{"compound": "KTlTe₃", "space_group": "C2/c, no. 15", "method": "r2SCAN with spin-orbit coupling", "r2SCAN spin splitting at the valence band maximum [meV]": 0.000, "Rashba parameter at the VBM (r2SCAN) [eV Å]": 0.00, "r²SCAN spin-splitting energy ΔE at the CBM [meV]": 0.000, "r2SCAN Rashba coefficient α_R at the CBM [eV Å]": 0.00, "valley splitting energy at the top of the valence band with the r2SCAN meta-GGA [meV]": 0.000}
{"compound": "AcInAlH", "space_group": "P3m1, no. 156", "method": "DFT (r2SCAN)", "average volume per atom [Å^3/atom]": 22.1}